PET-OMAD-S (machine-learned potential) predicts that TaNbC (P3m1, no. 156) has a bulk modulus of 210 GPa.